{"formula": "formation of CHOH* and O* from HCOOH* on the Ru(0001) slab with EtCp preadsorbed at a surface density of 1.3 nm⁻²", "case": "1.59 nm² cell", "xc": "RPBE//rev-vdW-DF2", "remark": "not checked against measurements; an adsorbed state may be short-lived", "reaction energy (each species adsorbed separately) [eV]": -0.19}
{"formula": "reaction Ti(C6H6)2* → Ti(cyclo[CCHCHCHCHCH])(C6H6)* + H* on Si-terminated C54-TiSi2(111) precovered with 15.4 Si per nm²", "case": "1.82 nm² cell", "xc": "r2SCAN+rVV10//rev-vdW-DF2", "remark": "this method puts whole depositions too far uphill; the surface itself rearranges; the layer rearranges into a lower form than its reference; the layer is metastable", "reaction energy (each species adsorbed separately) [eV]": -1.26}